Na$_2$RuTeO$_6$ [No. 146] / DFT-r2SCAN / net magnetic moment: 0.20 μB/atom